Formula  System  Theory  Remark  Result
gaseous CH2=C=O  name: ketene  r²SCAN-D4//ωB97X-D3(BJ)  -  adiabatic ionization energy 9.46 eV
gaseous TiBr2  name: titanium dibromide  r²SCAN-D4//ωB97X-D3(BJ)  not checked against measurements  adiabatic ionization energy 7.81 eV; vertical electron affinity 1.22 eV
gaseous LaCl3  name: lanthanum trichloride  ωB97M-V//ωB97X-D3(BJ)  not checked against measurements  adiabatic ionization energy 10.12 eV; vertical electron affinity 1.26 eV; adiabatic electron affinity 1.35 eV; anion vertical detachment energy 1.48 eV
gaseous AlMe2(NH2)  name: amidodimethylaluminium  r²SCAN-D4//ωB97X-D3(BJ)  not checked against measurements  adiabatic ionization energy 8.68 eV
gaseous CH3OCH2C(CH3)OC(O)CH3  -  ωB97M-V//ωB97X-D3(BJ)  not checked against measurements  adiabatic ionization energy 6.11 eV
gaseous PHCl2  name: dichlorophosphine  r²SCAN-D4//ωB97X-D3(BJ)  not checked against measurements  adiabatic ionization energy 9.39 eV; adiabatic electron affinity 1.50 eV; anion vertical detachment energy 3.68 eV
gaseous CoBr  name: cobalt monobromide  PBE0-D3(BJ)//ωB97X-D3(BJ)  not checked against measurements  adiabatic ionization energy 8.46 eV; vertical electron affinity 1.41 eV
gaseous ScMe  name: methylscandium  B2GP-PLYP-D3(BJ)//ωB97X-D3(BJ)  not checked against measurements  adiabatic ionization energy 6.21 eV; vertical electron affinity 0.39 eV; adiabatic electron affinity 0.53 eV; anion vertical detachment energy 0.65 eV
gaseous GeH2Cl2  name: dichlorogermane  B2GP-PLYP-D3(BJ)//ωB97X-D3(BJ)  not checked against measurements  adiabatic ionization energy 10.90 eV; adiabatic electron affinity 0.91 eV; anion vertical detachment energy 2.94 eV
gaseous (CH3)3CCO2  -  ωB97M-V//ωB97X-D3(BJ)  not checked against measurements  adiabatic ionization energy (the cation is in loosely held pieces) 5.56 eV
gaseous BClI  name: chloroiodoboron  PBE0-D3(BJ)//ωB97X-D3(BJ)  -  adiabatic ionization energy 7.12 eV
gaseous [GaI3]2  name: gallium triiodide dimer  r²SCAN-D4//ωB97X-D3(BJ)  not checked against measurements  adiabatic ionization energy (the cation is rearranged) 8.31 eV; adiabatic electron affinity (the anion is rearranged) 2.86 eV